Computed values

In<sub>2</sub>Mg<sub>6</sub>N (P4/mmm) was studied in r2SCAN meta-GGA, where its density equals 3.79 g/cm³, its energy above competing phases equals 37 meV/atom, its cohesive energy equals 2.52 eV/atom and its states at Fermi level equals 0.29 per eV per atom. TiN2 (I4/mmm) was studied in r2SCAN meta-GGA, where its volume equals 10.9 Å³ per atom. Within r2SCAN+rVV10, Sr5Bi2O2 (P4/mmm) is found to have a density of 5.75 g/cm³, an energy above competing phases of 61 meV/atom and a cohesive energy of 4.25 eV/atom. Ag<sub>2</sub>Be<sub>7</sub>Te<sub>8</sub> (P-4m2) was studied in HSE06 hybrid DFT, where its computed least direct gap equals 1.85 eV. Within r2SCAN with independent particles and HSE06's gap, where absorption reaches 1 per μm, HfTiSn2O6 (R3) (remark: by direct transitions alone, 0.50 eV above the indirect gap) is found to have a photon energy at which absorption reaches 1 per μm of 3.29 eV. ZrS2 (P-3m1) was studied in PBEsol, with the gap widened to HSE06's, where its electronic permittivity with the gap widened to HSE06's equals 8.8 and its static permittivity with the gap widened to HSE06's equals 38.2. Within r2SCAN meta-GGA, B1 NZr (spin-orbit: if heavy) is found to have a logarithmic mean energy of the phonons that couple in r2SCAN, with any correction for spin-orbit coupling of 29.4 meV, a London penetration depth without defects of 30 nm, a coherence length without defects in r2SCAN, with any correction for spin-orbit coupling of 56 nm, a spread of the superconducting gap over the Fermi surface in r2SCAN, with any correction for spin-orbit coupling of 46 % and a product of λ and the phonons' mean square energy in r2SCAN, with any correction for spin-orbit coupling of 1221 meV². Within r2SCAN meta-GGA, an AlO<sub>6</sub>ScTe(2-1-12) slab (P312) is found to have an ionization potential of 7.14 eV. LiBe2GaTe4 (I-42m) was studied in r2SCAN meta-GGA, where its bulk modulus equals 45 GPa. Within HSE06 hybrid DFT, Br<sub>2</sub>CdSe<sub>2</sub>Zn<sub>2</sub> (P-4m2) is found to have a computed least direct gap of 2.70 eV. Within r2SCAN meta-GGA, NbTc<sub>2</sub>V (Fm-3m) is found to have a net moment of 0.00 μB per atom. CCr<sub>3</sub>N<sub>2</sub> (P-62m) was studied in r2SCAN meta-GGA, where its volume equals 8.0 Å³ per atom. Within r2SCAN meta-GGA, a Cd<sub>2</sub>SSe(102) slab (I-42d) is found to have a surface energy of 0.41 J/m². BaISi (Pmm2) was studied in r2SCAN meta-GGA, where its volume equals 41.9 Å³ per atom. AlB<sub>2</sub>MoW (Cmcm) was studied in r2SCAN meta-GGA, where its bulk modulus equals 262 GPa. Ca<sub>3</sub>Li<sub>2</sub>Pr<sub>3</sub>Zn<sub>4</sub> (P4/mmm) was studied in r2SCAN meta-GGA, where its volume equals 27.1 Å³ per atom. B<sub>5</sub>W<sub>3</sub> (R32) was studied in r2SCAN meta-GGA, where its net moment equals 0.00 μB per atom. Within Meep, on r2SCAN, B<sub>6</sub>MoScW (R3m) (gap: HSE06, wavelength: 193, period: 100, width: 30, height: 150) is found to have a wire-grid extinction ratio at 193 nm of 26.8 dB and a wire-grid transmittance at 193 nm of 28 %. Measurements on O3Ti2 (corundum type, R-3c) find a thermal conductivity of 4.4 W/(m K) (298 K, lattice part). Within HSE06 hybrid DFT, O<sub>3</sub>Ti<sub>2</sub> (Immm) (temperature: 300) (remark: without scattering by spins) is found to have a lattice thermal conductivity in its best direction at 300 K by the Boltzmann equation in HSE06 of 26.68 W/(m K), a mean lattice thermal conductivity with one isotope of each element at 300 K by the Boltzmann equation in HSE06 of 21.79 W/(m K), a lattice thermal conductivity along a at 300 K by the Boltzmann equation in HSE06 of 22.73 W/(m K), a lattice thermal conductivity along b at 300 K by the Boltzmann equation in HSE06 of 15.29 W/(m K) and a lattice thermal conductivity along c at 300 K by the Boltzmann equation in HSE06 of 26.68 W/(m K). Within the Boltzmann equation for a metal (on r2SCAN's electron-phonon coupling, with PBEsol's spin-orbit correction), TaMn (Pm-3m) (spin-orbit: if heavy) is found to have a phonon-limited resistivity at 300 K of 5.02 μΩ cm, a phonon-limited resistivity at 300 K along the best direction in r2SCAN, with any correction for spin-orbit coupling of 5.02 μΩ cm, a ratio of the highest to the lowest resistivity by direction in r2SCAN, with any correction for spin-orbit coupling of 1.00, a mean free path of electrons at 300 K in r2SCAN, with any correction for spin-orbit coupling of 40.6 nm, a Drude lifetime of the electrons at 300 K in r2SCAN, with any correction for spin-orbit coupling of 51.2 fs and a resistivity at 300 K of a square wire 8 nm wide in r2SCAN, with any correction for spin-orbit coupling of 27.5 μΩ cm. Within r2SCAN+rVV10, a Be<sub>4</sub>MgS<sub>5</sub>(100) slab (P2<sub>1</sub>) is found to have a surface energy of 0.73 J/m². BiMg<sub>2</sub>O<sub>4</sub> (Fd-3m) was studied in r2SCAN, harmonic, where its top of the phonon spectrum by r2SCAN equals 625 cm⁻¹, its lowest phonon among the waves that double the cell (negative if imaginary) by r2SCAN equals 68 cm⁻¹, its ratio of the lowest phonon gap's upper edge to its lower (1 if there is no gap) by r2SCAN equals 1.14 and its harmonic heat capacity per volume at 298 K by r2SCAN equals 2.69 MJ/(m³·K). Gd<sub>4</sub>MgRu (F-43m) was studied in r2SCAN meta-GGA, where its volume equals 27.7 Å³ per atom. AsCdSb (I2<sub>1</sub>2<sub>1</sub>2<sub>1</sub>) (temperature: 600, bands: hse06, carriers: holes, doping: 19) was studied in r2SCAN's bands fitted to HSE06's (with spin-orbit coupling), where its band gap of the bands used, in HSE06 with spin-orbit coupling equals 0.47 eV.